Simulation summary

We ran RPBE on diffusion of the pair of substitutional S and a vacancy on Si sites along the Σ5 (210)[001] symmetric tilt grain boundary in fluorite NiSi2 (remark: not checked against measurements) and found that its energy change on moving the defect from bulk NiSi2 to the boundary (negative if energetically favourable) is -0.92 eV.